Calculations on RaB2O4 in Pnnm with r²SCAN+rVV10 yield a formation enthalpy of -2.90 eV/atom.

Calculations on La2NpO6 in Fddd with r²SCAN yield a formation enthalpy of -3.49 eV/atom.

With HSE, we obtain for Sr2SiO4 in Pnma a formation enthalpy of -3.10 eV/atom. When Sr2SiO4 (Pnma) is measured, the formation enthalpy is -2305 kJ/mol (orthorhombic, 298 K).

Calculations on TiGeO3 in R-3 with r²SCAN yield a formation enthalpy of -2.45 eV/atom.

Calculations on Ce8Pt2HfO20 in C2 with r²SCAN+U yield a formation enthalpy of -3.32 eV/atom.

With r²SCAN, we obtain for V5O12 in P-1 a formation enthalpy of -2.48 eV/atom.

With r²SCAN, we obtain for Sr2As7I in P2_13 a formation enthalpy of -0.74 eV/atom.

With r²SCAN, we obtain for KPb5ScO12 in C2/m a formation enthalpy of -1.41 eV/atom.

Calculations on Ca3SnBr8 in R-3m with r²SCAN+rVV10 yield a formation enthalpy of -1.92 eV/atom.

Calculations on Na2HgGeO4 in Pc with r²SCAN yield a formation enthalpy of -1.53 eV/atom.

Calculations on LiCuMg10Zn16Te27 in R3m with r²SCAN yield a formation enthalpy of -0.71 eV/atom.

Calculations on Pd5Pb in P6/mmm with r²SCAN yield a formation enthalpy of 0.00 eV/atom.

With r²SCAN, we obtain for Y3Hf2N5 in P6_3/mmc a formation enthalpy of -1.86 eV/atom.

Calculations on Y3Pd8Si8 in P4/mmm with r²SCAN yield a formation enthalpy of -0.80 eV/atom.

Calculations on Sc2Hf3Ge4 in Pnma with r²SCAN yield a formation enthalpy of -0.82 eV/atom.

With r²SCAN, we obtain for Na2Ti2SbO3(PO4)3 in P-1 a formation enthalpy of -2.53 eV/atom.

With r²SCAN, we obtain for SrSc7In8Te16 in C2/m a formation enthalpy of -1.01 eV/atom.

Calculations on VOF3 in Imm2 with r²SCAN+rVV10 yield a formation enthalpy of -2.87 eV/atom.

Calculations on Rb2SnTe4 in P-1 with r²SCAN+rVV10 yield a formation enthalpy of -0.68 eV/atom.

With rev-vdW-DF2, we obtain for Ba2Pt in R-3m a formation enthalpy of -0.68 eV/atom.

Calculations on BaHgSe in P4/nmm with r²SCAN+rVV10 yield a formation enthalpy of -1.48 eV/atom.

With r²SCAN, we obtain for TiAl12 in I4/m a formation enthalpy of -0.11 eV/atom.

Calculations on CuMgZn10S11Cl in Pmc2_1 with r²SCAN+rVV10 yield a formation enthalpy of -1.00 eV/atom.

Calculations on RbY3Hf2O9 in P21/m with GGA-PBEsol yield a formation enthalpy of -3.36 eV/atom.